Simulation summary

aqueous cleavage of the Si-Si bond of SiH(OSiH3)2-SiH3 (a cluster model of silicon's native oxide) by F⁻ with NH4⁺, 3 further explicit waters, etchant at 1 mol/L, its parts already together, associative path by r²SCAN-D4/SMD//B3LYP-D4 (remark: this method missed its lab check; B3LYP-D4 and ωB97M-V disagree, so the saddle may be misplaced) → ΔG‡ at 25 °C (maximum rise in G from the reactants or any prior minimum) 60.3 kJ/mol, per-bond log10 TST rate (rate in s⁻¹) for 1 M preassociated etchant at T = 25 °C 2.2
zinc-blende BN, complex of O on the N site and S on the N site (ON–SN), charge +1, spin 1/2, about Cs symmetry, nucleus: B with 3 N at 1.53 to 1.54 Å and 1 S at 1.79 Å, 2.95 Å from the atom with the most spin, mean of 2 alike by hybrid DFT (HSE06) (remark: this charge is never the stable one; in a test radical the isotropic part was over 25% off the all-electron value) → a_iso(¹¹B) 6.52 MHz, ¹¹B anisotropic hyperfine constant b (A∥ = a + 2b) 1.67 MHz
amorphous InGaO_x (In/Ga = 1/2), O atom (bonded to 2 In and 1 Ga; 3.08 Å from the defect) at an O vacancy holding one H (charge +1; as H on metal; the missing O was bonded to 1 In and 2 Ga; nearest metals Ga at 1.7 Å, In at 2.2 Å, Ga at 2.4 Å, In at 3.2 Å and Ga at 3.6 Å) by LAK on r²SCAN geometries (remark: such values missed their lab check; a learned potential made the glass) → C_Q(¹⁷O) 4.75 MHz
alpha-quartz SiO2 in P3221, Al on Si's site next to a vacancy of O, net spin 0 μB at charge +1 and 1 μB at charge 0, in a metastable form at charge 0 by HISS (remark: one charge is never the lowest (negative U); one vibration describes it poorly; from an extrapolated curve; such values missed their lab check) → Huang–Rhys factor S for relaxation in charge state 0 from the geometry of charge state +1 49
NbSi2 in P6222, W on the Nb site (WNb) by DFT (r2SCAN) (remark: not checked against measurements) → solution energy of W relative to bulk W and bulk Nb 0.89 eV
F-43m GaP containing 3.9×10²⁰ cm⁻³ of S_P defects (1.56% of P sites), periodic array of neutral dopants, at the undoped r2SCAN lattice, no spin-orbit coupling by TASK on r²SCAN geometries (remark: not checked against measurements; the sampled k-points may miss some valleys) → Fermi level relative to the conduction band minimum 0.140 eV
free-standing HfO2 slab (parent phase: tetragonal P42/nmc, orientation: (101), cation layers: 6), indexed on a 3.6 × 3.6 × 5.2 Å cell, with 2 H2O taken up on each face, doped with 2 N for O and 1 O vacancy per 45 Å² cell, dopants in the second cation layer at the face with the lower vacuum level before doping by r²SCAN+rVV10 (remark: not checked against measurements; includes the doped film's leaving its phase; sensitive to the arrangement of H) → doping-induced change in the vacuum-level step (face with the higher undoped vacuum level minus face with the lower) 0.18 eV
amorphous InZnO_x (In/Zn = 2/1), Zn atom (bonded to 4 O at 1.92 to 1.99 Å), defect-free, quenched sample 4 by r²SCAN with semicore states (remark: such values missed their lab check; a learned potential made the glass) → ⁶⁷Zn quadrupole coupling constant (C_Q) -9.0 MHz
atomic Cl coadsorbed with a pre-existing O adlayer (8.9 atoms nm⁻²) on Si-terminated Mo3Si(110), 1.35 nm² cell by rev-vdW-DF2 (remark: the surface itself rearranges; the layer has a lower arrangement that the search missed) → net Bader charge of the adsorbate -0.73 e, adsorbate-induced work function change 0.13 eV, upper end of the adsorbate's harmonic vibrational spectrum 333 cm⁻¹
uncovered (110) face of tantalum, C atom (in C3H9Si; bonded to 3 H and Si) of the adsorbed product of the step SiHMe3 → SiMe3* + H*, coverage 0.81 per nm² by r²SCAN+rVV10 (remark: the product may have lower forms) → shortest C-H bond distance 1.09 Å, longest C–H bond length 1.10 Å, C-Si bond distance 1.89 Å, z − z(top heavy atom of the adsorbate-free surface) 3.6 Å
hexagonal La2O3 in P-3m1, Sb on the La site (SbLa), net spin 0 μB at charge +2 and 1 μB at charge +1, in a metastable form at charge +1 by DD-r²SCAN (remark: one charge is never the lowest (negative U); one vibration describes it poorly; the host also self-traps holes; such values missed their lab check) → emission FWHM at 0 K for hole capture in charge state +1 0.42 eV
elementary step H2O* → OH* + H* on Rh(211) precovered with 1.7 cyclopentadienyl groups per nm², 1.78 nm² cell by harmonic transition-state theory on optB88-vdW//rev-vdW-DF2 (remark: the same calculation in rev-vdW-DF2 missed its lab check on clean surfaces' barriers; the search may have missed a lower arrangement of the layer; any barrier to entering the layer is left out) → log10 of the reactive sticking probability at 300 °C, assuming no blocking by the layer -2.4
RuSi in Pm-3m, Sc on Ru's site, rich limits set by the pure elements or spontaneous vacancies, ignoring other compounds by RPBE on r²SCAN geometries (remark: not checked against measurements; may not be converged with the cell's size) → heat of solution of bulk scandium at the Ru-rich limit 1.09 eV, heat of solution of bulk scandium at the Si-rich limit 0.62 eV
bare Ni(111), ordered monolayer of the thiol C10H5F17S (R-SH → RS* + ½ H2, R = 1H,1H,2H,2H-perfluorodecyl), 2.4 molecules per nm², 1 per cell by rev-vdW-DF2 → number of gauche defects in the chains 0 per cell, mean count of surface attachment bonds 3 per molecule, average adsorbate–substrate bond length d(S–Ni) 2.18 Å
layered hexagonal ZnO (flatness imposed) with an S content of 4.17% on the anion sublattice, stress-free, Zn48O46S2 cell by r²SCAN+rVV10 → Zn effective coordination number 4.2, average bond length of Zn 2.026 Å, O effective coordination number 4.2, average bond length of O 2.019 Å, S effective coordination number 5.0, average bond length of S 2.265 Å
GaSb-I, W on the Ga site (WGa), charge +1, 2 unpaired electrons, no free-carrier scattering, 1e20 defects/cm³ by PBEsol (partly with r²SCAN force constants) + T-matrix and Boltzmann transport (remark: the same calculation in r2SCAN missed its lab check on dopants that give free carriers; the defect's scattering is probably a little low; leaves out scattering by the defect's spin or reorientation; the host's gap nearly or wholly closes in this functional) → mean inverse phonon lifetime at 0.5 THz from defect-induced force-constant changes alone 0.14 ns⁻¹, mean inverse phonon lifetime at 1 THz from defect-induced force-constant changes alone 4.8 ns⁻¹, mean inverse phonon lifetime at 1.5 THz from defect-induced force-constant changes alone 39 ns⁻¹, mean inverse phonon lifetime at 2 THz from defect-induced force-constant changes alone 44 ns⁻¹, mean inverse phonon lifetime at 3 THz from defect-induced force-constant changes alone 7.4 ns⁻¹
H/Si0.5Ge0.5(100)-(2×1) at a coverage of one H on each dimer atom, etch step H2O2(g) → H2O (near the surface, with no covalent bond to it) + O (on the site's neighbour Si and a further Ge), with the surface's Si-Ge parted (the first reaction of H2O2 near the Si-Si back bond of (*Ge)(*GeH)(*Si)SiH), near the site: one Si that starts bonded to Si at 2.36, Si at 2.36, Si at 2.39 and Ge at 2.41 Å, 1.22 nm² cell by r²SCAN+rVV10 (remark: one random arrangement of the alloy) → TS bond distance of the O–O bond cleaved in the reaction 1.71 Å, TS imaginary frequency (lower bound) 362 cm⁻¹
4H-SiC, complex of B on the C site and Mg on the Si site (BC–MgSi), on the quasi-cubic site of C and the quasi-cubic site of Si, net spin 1 μB at charge -2 and 0 μB at charge -3 by hybrid DFT (HSE06) (remark: the pair isn't bound at some charges; such barriers missed their lab check, and real ones can be far lower) → E_b,n (classical, CC diagram, q = -2 before capture) 0.05 eV, Marcus-theory energy barrier to electron capture, initial charge -2 0.05 eV
H-decorated V_O near the interface of SiO2 on relaxed (unstrained) Si0.25Ge0.75(001), 0.0 Å into the amorphous SiO2 from interface 1 by HISS (remark: one site in one model; the same calculation in HSE06 missed its lab check) → (+1/-1) charge transition level above the VBM of Si0.25Ge0.75 0.53 eV
B-Nb2O5, Ba on the Nb site (BaNb), in the growth that favours it most, with chemical potentials relative to the elements of -6.75 eV for Ba and -7.36 eV for Nb by r²SCAN with HSE06 band edges (remark: not converged with the cell's size; not checked against measurements) → formation energy E_f of the defect with charge -3 for a Fermi level at the top of the valence band 11.86 eV, formation energy ΔE_f with the Fermi level at the center of the bandgap 5.65 eV
Si(001)-2×1 surface without adsorbates, band of the antisymmetric B-H stretch of BH2 bonded to C and Si (one mode per cell) at the reacting site after the step BH3(g) → BH2* + H* (at the two atoms of one dimer (bare Si and bare C)), 2.4 nm² cell by r²SCAN+rVV10 (remark: not checked against measurements; the product may have lower forms) → out-of-plane IR intensity per cell 0.0 km/mol
short-circuited W(110)/Hf0.5Zr0.5O2(001)/W(110) capacitor with a polar Pca2_1 film, 8 cation planes thick, ordered alloy, bcc W strained to fit the film, single domain, polarization counted from cubic fluorite, with Sn in place of all the outermost cations at its top interface, polarized away from the top interface by RPBE on r²SCAN+rVV10 geometries (remark: the same calculation in HSE06 missed its lab check; an interface reacted) → E_C − E_F at the interface that the polarisation points away from 2.12 eV, Schottky barrier for electrons Φ_Bn (P toward the contact) 1.89 eV, hole Schottky barrier height with polarization pointing away from the interface 2.04 eV, hole barrier Φ_h at the interface with positive bound polarization charge 2.27 eV
amorphous phase of In-Ga-Zn-O with 2:1:2 cation stoichiometry, O atom (bonded to 1 In and 2 Zn at 1.89 to 2.05 Å), defect-free, quenched sample 5 by LAK on r²SCAN geometries (remark: such values missed their lab check; a learned potential made the glass) → C_Q(¹⁷O) 5.56 MHz
clean GaAs(001)-c(4×4)β surface, reaction NH2N(CH3)2(g) → NH2* + N(CH3)2* (dissociative adsorption) at the two atoms of one dimer (bare As and bare As), the dimer is the middle one of its block, 1.28 nm² cell by r²SCAN+rVV10 (remark: not checked against measurements) → precursor-state adsorption energy before reaction (negative = bound) -0.52 eV
TaC in Fm-3m, Ir diffusing by the vacancy mechanism, on C's site, paired with a vacancy of C by PBEsol on r²SCAN geometries (remark: not checked against measurements) → binding energy of the solute–vacancy pair (positive values mean binding) 0.13 eV
an O vacancy with added Cl near the interface of amorphous Al2O3 on amorphous SiO2, 0.6 Å into the amorphous Al2O3 from interface 1 by DFT (r2SCAN) (remark: one site in one model; a metastable level in HSE06; includes a wider rearrangement of the stack; its depth differs with its charge; the same calculation in HSE06 missed its lab check) → trap energy E_T − E_V for the +1/0 transition, with respect to the a-Al2O3 valence band 3.77 eV, trap energy E_T − E_V for the 0/-1 transition, with respect to the a-Al2O3 valence band 2.46 eV
gaseous WO2F, name: fluorodioxotungsten by binary-encounter-Bethe (BEB) theory on G0W0 levels//ωB97X-D3(BJ) (remark: not checked against measurements) → Maxwellian EII rate coefficient at kT_e = 2 eV 1e-16 m³/s, Maxwellian EII rate coefficient at kT_e = 3 eV 1e-15 m³/s, Maxwellian EII rate coefficient at kT_e = 5 eV 8.2e-15 m³/s, Maxwellian EII rate coefficient at kT_e = 10 eV 4.9e-14 m³/s
amorphous Ga2O3 (a-Ga2O3), O atom (bonded to 3 Ga at 1.86 to 1.94 Å), defect-free, quenched sample 5 by LAK on r²SCAN geometries (remark: such values missed their lab check; a learned potential made the glass) → C_Q(¹⁷O) 5.09 MHz
interstitial hydrogen close to the interface between Al2O3 and Al0.25Ga0.75N(0001), 4.6 Å into the amorphous Al2O3 from interface 2, the N face, (000-1), of Al0.25Ga0.75N against Al2O3, bonded to 1 O at charge +1, bonded to 2 Al at charge -1 by HISS (remark: one site in one model; one charge is only metastable; its depth differs with its charge; the same calculation in HSE06 missed its lab check) → (+1/0) charge transition level above the VBM of Al0.25Ga0.75N 5.45 eV
gas-phase Nb(N(CH3)2)5···H reactant complex of the abstraction giving Nb(CH3NCH2)(N(CH3)2)4 + H2, doublet by PBE0-D3(BJ)//ωB97X-D3(BJ) (remark: not checked against measurements) → ΔH(298 K) relative to separated reactants -54.0 kJ/mol
amorphous phase of In-Ga-Zn-O with 1:4:1 cation stoichiometry, O atom (bonded to 2 Ga and 1 Zn at 1.85 to 1.92 Å), defect-free, quenched sample 4 by LAK on r²SCAN geometries (remark: such values missed their lab check; a learned potential made the glass) → C_Q(¹⁷O) 4.68 MHz
amorphous InZnO_x (In/Zn = 1/2), O atom (bonded to 1 In and 3 Zn; 3.25 Å from the defect) at interstitial H (charge -1; as H on metal; nearest metals Zn at 1.6 Å, Zn at 1.7 Å, In at 2.8 Å, Zn at 2.8 Å and Zn at 3.3 Å) by HSE06 on r²SCAN geometries (remark: such values missed their lab check; a learned potential made the glass; usually not the lowest form at this charge) → C_Q(¹⁷O) -1.51 MHz